Calculated properties

1. OH* → H* + O* on Ir(100): harmonic transition-state theory on optB88-vdW//rev-vdW-DF2 (remark: the same calculation in rev-vdW-DF2 missed its lab check on barriers) base-10 logarithm of the forward reaction rate constant in s⁻¹ at 200 °C 5.6, base-10 logarithm of the forward reaction rate constant in s⁻¹ at 300 °C 6.9, base-10 logarithm of the forward reaction rate constant in s⁻¹ at 400 °C 7.9, log10(k$_{rev}$/s⁻¹) at 300 °C, per site at unit coverages 6.1
2. CH$_{3}$CH(CH$_{3}$)OH* dissociation to CH$_{3}$CH(CH$_{3}$)O* + H* on C$_{2}$H$_{5}$/Ru(0001) with 4.9 C$_{2}$H$_{5}$ species/nm², simulation cell of 1.02 nm² in the surface plane: harmonic transition-state theory on r2SCAN+rVV10//rev-vdW-DF2 (remark: the same calculation in rev-vdW-DF2 missed its lab check on clean surfaces' barriers; the layer has a lower arrangement that the search missed; the search may have missed a lower arrangement of the layer; may be too fast, as any rise to the separated fragments isn't counted) base-10 logarithm of the forward reaction rate constant in s⁻¹ at 200 °C 7.7, base-10 logarithm of the forward reaction rate constant in s⁻¹ at 300 °C 8.6, base-10 logarithm of the forward reaction rate constant in s⁻¹ at 400 °C 9.2
3. the reaction Rh(CH2CHCH2)(CO)2* + O* → Rh(CH2CHCH2)(CO)* + CO2* on Rh(111) precovered with 7.9 O per nm², 1.01 nm² cell: harmonic transition-state theory on optB88-vdW//rev-vdW-DF2 (remark: the same calculation in rev-vdW-DF2 missed its lab check on clean surfaces' barriers; the layer rearranges into a higher form than its reference, and a lower one may exist; the search may have missed a lower arrangement of the layer; may be too fast, as any rise to the separated fragments isn't counted) log10 of the forward rate constant in s⁻¹ at 200 °C, per site at unit coverages -1.1, log10 of the forward rate constant in s⁻¹ at 300 °C, per site at unit coverages 1.4, log10 of the forward rate constant in s⁻¹ at 400 °C, per site at unit coverages 3.2
4. the reaction NH3* → NH2* + H* on Mo(321) precovered with 1.8 acac per nm², 1.67 nm² cell, acac: acetylacetonate: harmonic transition-state theory on optB88-vdW//rev-vdW-DF2 (remark: the same calculation in rev-vdW-DF2 missed its lab check on clean surfaces' barriers; the layer has a lower arrangement that the search missed) base-10 logarithm of the forward reaction rate constant in s⁻¹ at 200 °C 6.2, base-10 logarithm of the forward reaction rate constant in s⁻¹ at 300 °C 7.2, base-10 logarithm of the forward reaction rate constant in s⁻¹ at 400 °C 7.9, log10(k$_{rev}$/s⁻¹) at 300 °C, per site at unit coverages -3.9